Simulation summary

r2SCAN meta-GGA gives InAlO$_{3}$ [R3c] an average electron effective mass of 0.32 m_e.
r2SCAN meta-GGA gives scheelite-type CaMoO$_{4}$ [I4$_{1}$/a] an average electron effective mass of 3.02 m_e.
r2SCAN meta-GGA predicts that Ta2Ni3S8 [Pbam] has an average electron effective mass of 0.79 m_e.
r2SCAN+rVV10 predicts that NbHTe$_{2}$ [R3m] has an average electron effective mass of 0.50 m_e.
r2SCAN meta-GGA gives AgFeSe$_{2}$ [P-4m2] an average electron effective mass of 2.40 m_e.
r2SCAN+rVV10 predicts that MgGe$_{3}$Te$_{4}$ [R3m] has an average electron effective mass of 0.18 m_e.
r2SCAN meta-GGA gives BiSI [Pmmn] an average electron effective mass of 0.24 m_e.
r2SCAN+D4 gives GaGe$_{3}$As [R-3m] an average electron effective mass of 0.13 m_e.